Simulation summary

1. 1T-tantalum(IV) sulfide in P3̄m1: r²SCAN+D3(BJ) density of states within about 0.4 eV of the Fermi energy 0.455 states/eV per atom
2. Sc₅Te₈ (scandium telluride) in C2/m: r2SCAN lattice constant a 13.66 Å, b-axis lattice constant 8.262 Å, c-axis length 9.793 Å
3. Hf₃VSe₆Te₂ in Pm, two-dimensional structure, 2 monolayers: r2SCAN magnetization M 0.11 μB/atom
4. FeRh2Ge, (100) film, about 8 Å thick (on the ordered crystal's own axes), with Mn for the outermost Fe: HSE06 magnetization M 1.20 μB/atom
5. Na2ZnGeO4 in Pc: r2SCAN lattice constant a 5.320 Å, b-axis lattice constant 5.578 Å, c-axis length 8.897 Å
6. CoGa3 in P42/mnm, (100) surface, 15.5 Å film: MS2 WF 4.55 eV
7. HfTiSi (hafnium titanium silicide) in Pnma, (010)-oriented surface, slab thickness = 7.3 Å: PBEsol density of states within about 0.2 eV of the Fermi energy 1.055 states/eV per atom
8. Pd₅BiSe (palladium bismuth selenide) in P4/mmm, Pb_{Bi} center, substitution level 1/4: PBEsol substitution energy E_sub -0.03 eV
9. Ca4FeO5 in I4/m, (100) surface, 3.7 Å film: HSE06 VBM depth below vacuum 3.97 eV
10. TiSnNbS₆ (titanium tin niobium sulfide) in Cm, Bi_{Sn} center, 16.7% Bi doping: r²SCAN+D3(BJ) density of states within about 0.4 eV of the Fermi energy 0.310 states/eV per atom
11. silver orthoarsenate in P4̄3n: AM05 density of states within about 0.4 eV of the Fermi energy 0.312 states/eV per atom
12. YSc₄InN₆ (yttrium scandium indium nitride) in P3m1, Cd_{Sc} center (site 3 of 4), substitution level 1/12: PBEsol theoretical maximum gap around the Fermi energy 0.903 eV, theoretical gap between the highest occupied and lowest unoccupied levels 0.000 eV
13. Ba-Sr-Pd compound BaSr₃Pd in I4mm: r2SCAN lattice constant a 6.147 Å, c-axis length 12.69 Å
14. V-Cr-Al compound VCr₃Al₅ in Imm2: LDA (remark: doubtful: it includes the strain energy of another functional's geometry) mixing energy relative to V₄Al₅ and Cr₄Al₅ in the I4/mmm structure -4.927 meV per atom
15. W3MoGe2Si6 in C2/m: revTPSS (remark: doubtful: it includes the strain energy of another functional's geometry) formation enthalpy -0.43 eV/atom
16. Sc-Cu-Al compound Sc₃CuAl₂ in P4/mmm, (101)-oriented surface, slab thickness = 15.3 Å: vdW-DF3-opt2 (remark: doubtful: it includes the strain energy of another functional's geometry) surface formation energy 1.73 J/m2